Formula; Symmetry; Theory; Absolute local spin moment on Eu including SOC [μ_B]; net spin magnetic moment including spin–orbit interaction [μB per formula unit]
Ba4Eu4O15PtZn3; P63mc; DFT-r2SCAN; 5.99; 23.96